Computed values

r2SCAN run on LaCu2Ge2 (I4/mmm), neutral Ge vacancy, 25-atom cell finished: density of states within about 0.4 eV of the Fermi energy = 0.327 states/eV per atom
LDA run on hexagonal Mg3Sr (P63/mmc) (remark: doubtful) finished: density of states within about 0.4 eV of the Fermi energy = 0.652 states/eV per atom
PBE run on RhB (P63/mmc), P substituting for B, 1 in 16 finished: density of states within about 0.4 eV of the Fermi energy = 0.206 states/eV per atom
r2SCAN+rVV10 run on hexagonal VCrS4 (P-6m2), neutral chromium antisite on the vanadium site, 24-atom cell finished: density of states within about 0.4 eV of the Fermi energy = 0.250 states/eV per atom, spin polarisation in the vicinity of the Fermi level = -48.40 %, maximum local spin moment = 1.641 Bohr magnetons